GFN1-xTB (tight binding) run on rhombohedral Bi2Te3 (R-3m), -3.6% uniaxial strain along [1-100], other dimensions held finished: E(ε) − E(0) = 14.18 meV/atom, stress along the uniaxial loading direction (positive for tension) = -4.519 GPa
DFT (LDA) run on cubic Li₂O (Fm-3m), -4.5% (110) biaxial strain, out-of-plane dimension fixed finished: E(ε) − E(0) = 25.61 meV/atom, avg. in-plane stress (+ = tension) = -13.31 GPa
DFT (LDA) run on Al3GaC2O2 (Fmm2), +1.6% uniaxial strain along [010], other dimensions held finished: E(ε) − E(0) = 2.606 meV/atom, stress along the uniaxial loading direction (positive for tension) = 4.619 GPa
SCAN+rVV10 run on Al2AsSb (P-4m2), +2.4% biaxial strain in the (001) plane, other dimensions held finished: E(ε) − E(0) = 12.99 meV/atom, avg. in-plane stress (+ = tension) = 3.220 GPa
PET-OMat-S (machine-learned potential) run on tetragonal AlNbO₄ (I-4m2), (001) in-plane biaxial strain of -2% finished: E(ε) − E(0) = 9.857 meV/atom, avg. in-plane stress (+ = tension) = -6.696 GPa
optB86b-vdW run on tetragonal Al₃AsSb₂ (I-4m2), -3.6% (001) biaxial strain, out-of-plane dimension fixed finished: E(ε) − E(0) = 31.05 meV/atom, avg. in-plane stress (+ = tension) = -5.418 GPa
PET-OMat-S+D3(BJ) (machine-learned potential) run on MgTa2O6 (P42/mnm), +3% biaxial strain in the (001) plane finished: E(ε) − E(0) = 20.66 meV/atom, avg. in-plane stress (+ = tension) = 9.185 GPa
MEAM (force field) run on TiAl3-type VPd₃, (001) in-plane biaxial strain of +1% finished: E(ε) − E(0) = 1.066 meV/atom, avg. in-plane stress (+ = tension) = 1.196 GPa
rev-vdW-DF2 run on rhombohedral KNa₂Au₃P₂ (R-3m), under +3% shear between [1-100] and [0001] finished: E(ε) − E(0) = 0.941 meV/atom, shear stress τ = 0.506 GPa
SCAN run on marcasite-type RuN₂, +3% axial strain in the [001] direction finished: E(ε) − E(0) = 8.684 meV/atom, stress along the uniaxial loading direction (positive for tension) = 10.55 GPa
WC run on tetragonal BaAu₂O₄ (I4₁/a), -1.2% axial strain in the [001] direction finished: E(ε) − E(0) = 1.106 meV/atom, stress along the uniaxial loading direction (positive for tension) = -1.940 GPa
DFT-r2SCAN run on orthorhombic ordered AlP₀.₇₅Sb₀.₂₅ (Amm2), +2% axial strain in the [100] direction finished: E(ε) − E(0) = 3.276 meV/atom, stress along the uniaxial loading direction (positive for tension) = 2.315 GPa
DFT-PBEsol run on tetragonal AlB₂N₂P (I-4m2), uniaxially strained by +3% along [110], zero transverse strain finished: E(ε) − E(0) = 9.259 meV/atom, stress along the uniaxial loading direction (positive for tension) = 10.75 GPa
r2SCAN+D4 run on rock-salt GaN (Fm-3m), +4.5% biaxial strain in the (110) plane finished: E(ε) − E(0) = 62.41 meV/atom, avg. in-plane stress (+ = tension) = 22.20 GPa
DFT-r2SCAN run on monoclinic Cu₅In (C2/m), +3% (001) biaxial strain, out-of-plane dimension fixed (remark: doubtful: two programs disagree under PBEsol) finished: E(ε) − E(0) = 20.59 meV/atom
WC run on BaZnO2 (Cmcm), -0.5% biaxial strain in the (001) plane finished: E(ε) − E(0) = 0.589 meV/atom, avg. in-plane stress (+ = tension) = -1.249 GPa
DFT-HSE06 run on φ-AgIn₂ (I4/mcm), (110) in-plane biaxial strain of -3% (remark: doubtful) finished: E(ε) − E(0) = 6.665 meV/atom
PET-MAD-S 1.6+D3(BJ) (machine-learned potential) run on monoclinic CdZn₃Se₂Te₂ (Cm), +3.6% (001) biaxial strain, out-of-plane dimension fixed finished: E(ε) − E(0) = 23.22 meV/atom, avg. in-plane stress (+ = tension) = 3.586 GPa
PET-OMat-S (machine-learned potential) run on orthorhombic ordered In₀.₂₅Al₀.₇₅N (Amm2), -1.6% axial strain in the [100] direction finished: E(ε) − E(0) = 2.577 meV/atom, stress along the uniaxial loading direction (positive for tension) = -4.358 GPa
DFT (LDA) run on anatase TiO₂, (001) in-plane biaxial strain of +0.8% finished: E(ε) − E(0) = 1.332 meV/atom, avg. in-plane stress (+ = tension) = 2.466 GPa
HSE03 run on Sn5S2Se2Te (R3m), +2.4% biaxial strain in the (10-10) plane (remark: doubtful: the cells may differ in a second way, such as a distortion that only some of them made, so their differences needn't come from the stated change) finished: E(ε) − E(0) = 5.259 meV/atom
PET-OMat-S (machine-learned potential) run on tetragonal ordered Cs₀.₅Li₀.₅I (P4/nmm), uniaxially strained by +3% along [001], zero transverse strain finished: E(ε) − E(0) = 2.166 meV/atom, stress along the uniaxial loading direction (positive for tension) = 0.491 GPa
r2SCAN+D3(BJ) run on rhombohedral HfSeH₂ (R-3m), (0001) in-plane biaxial strain of -2% finished: E(ε) − E(0) = 8.529 meV/atom, avg. in-plane stress (+ = tension) = -5.586 GPa
revTPSS run on CuAu-ordered CuInS2 (P-4m2), +3% biaxial strain in the (110) plane finished: E(ε) − E(0) = 6.071 meV/atom, avg. in-plane stress (+ = tension) = 1.658 GPa